[r2SCAN-D4//PBE0-D3(BJ)] the gas-phase reaction Al(CH3CH(CH2)CH3)2Br → Al(CH3CH(CH2)CH3)2 + Br (remark: not checked against measurements): reaction enthalpy at 298 K = 439.7 kJ/mol
[r²SCAN] a-InGaZnO4 (cooling rate 3 K/ps), O atom (bonded to 1 In, 2 Ga and 1 Zn; to 1 In, 1 Ga and 1 Zn without the defect; 2.48 Å from the defect) at an O vacancy holding two H (charge 0; as two H on metals; the missing O was bonded to 3 Ga; nearest metals Ga at 1.6 Å, Ga at 2.1 Å, Ga at 2.8 Å, Ga at 2.9 Å and Zn at 3.3 Å) (remark: such values missed their lab check; a learned potential made the glass; includes a lasting rearrangement of the glass): quadrupole coupling C_Q of ¹⁷O = 3.76 MHz, field-gradient asymmetry η = 0.70